YAg$_5$S$_4$ (space group Immm, No. 71)
functional: r2SCAN
CBM effective mass: 0.19 m0

Y$_2$(CO$_3$)$_3$ (space group I2$_1$3, No. 199)
functional: r2SCAN
CBM effective mass: 5.60 m0

LiCaMnCl$_5$ (space group C2/c, No. 15)
functional: r²SCAN+U+rVV10
CBM effective mass: 4.40 m0

C$_4$H$_{11}$BBrF$_4$N (space group P2$_1$/m, No. 11)
functional: r²SCAN+rVV10
CBM effective mass: 3.80 m0

ordered AlSb$_{0.5}$As$_{0.5}$ (space group I$\bar{4}$2d, No. 122)
functional: r²SCAN+rVV10
CBM effective mass: 0.35 m0

RbNiRhCl6 (space group P312)
functional: r²SCAN+U+rVV10
CBM effective mass: 10.00 m0

Ge$_3$Se$_2$I$_2$ (space group C2/m, No. 12)
functional: r²SCAN+rVV10
CBM effective mass: 0.25 m0

Rb$_2$PbCdF$_6$ (space group Fm$\bar{3}$m, No. 225)
functional: r2SCAN
CBM effective mass: 0.71 m0

C$_4$H$_5$FO$_2$ (space group P2$_1$/c, No. 14)
functional: r²SCAN+rVV10
CBM effective mass: 3.20 m0

K$_4$ZrTe$_4$ (space group P4$_2$/nmc, No. 137)
functional: r²SCAN+rVV10
CBM effective mass: 3.90 m0

NaAgCuF$_5$ (space group C2/c, No. 15)
functional: r2SCAN
CBM effective mass: 2.50 m0

C30H16Cl2CuN4O4 (space group P-1)
functional: r²SCAN+rVV10
CBM effective mass: 6.10 m0

Na$_2$Zn$_3$Cl$_8$ (space group R$\bar{3}$m, No. 166)
functional: r2SCAN
CBM effective mass: 0.42 m0

LiTaO$_3$ (space group P2$_1$3, No. 198)
functional: r2SCAN
CBM effective mass: 3.10 m0

La2YScO6 (space group P21/c)
functional: r2SCAN
CBM effective mass: 1.90 m0

BiSe$_2$ (space group C2/m, No. 12)
functional: r²SCAN+rVV10
CBM effective mass: 0.22 m0

C$_{40}$H$_{28}$O$_2$P$_2$ (space group P$\bar{1}$, No. 2)
functional: r²SCAN+rVV10
CBM effective mass: 8.70 m0

RhPTe (space group P2$_1$3, No. 198)
functional: r2SCAN
CBM effective mass: 1.60 m0

BaMgSiS4 (space group P21/m)
functional: r2SCAN
CBM effective mass: 1.50 m0

K5CuO2Se (space group P4/mmm)
functional: r²SCAN+rVV10
CBM effective mass: 1.30 m0

K$_4$NpPu$_3$O$_8$ (space group R$\bar{3}$m, No. 166)
functional: r2SCAN
CBM effective mass: 15.00 m0

BaCaCdBi2 (space group Cmc21)
functional: r²SCAN+rVV10
CBM effective mass: 0.22 m0

TlBF4 (space group Pnma)
functional: r2SCAN
CBM effective mass: 0.78 m0

Ba$_2$Cu$_2$ThSe$_5$ (space group C2/m, No. 12)
functional: r²SCAN+rVV10
CBM effective mass: 0.55 m0

C$_{10}$H$_{16}$Li$_4$N$_2$O$_{10}$ (space group P$\bar{1}$, No. 2)
functional: r²SCAN+rVV10
CBM effective mass: 9.60 m0

YAsO$_3$ (space group P2$_1$/m, No. 11)
functional: r2SCAN
CBM effective mass: 0.76 m0

Co$_2$Fe$_3$P$_6$TeO$_{24}$ (space group P1, No. 1)
functional: r²SCAN+U
CBM effective mass: 2.20 m0

LiZr$_2$N$_3$ (space group Immm, No. 71)
functional: r2SCAN
CBM effective mass: 0.39 m0

Li$_4$ReO$_5$ (space group P$\bar{1}$, No. 2)
functional: r2SCAN
CBM effective mass: 4.10 m0

Fr2KSmF6 (space group Fm-3m)
functional: r2SCAN
CBM effective mass: 0.43 m0

Cs3Al2Bi3 (space group P21/m)
functional: r²SCAN+rVV10
CBM effective mass: 0.64 m0

Tl$_2$HgNpCl$_6$ (space group R3, No. 146)
functional: r²SCAN+rVV10
CBM effective mass: 42.00 m0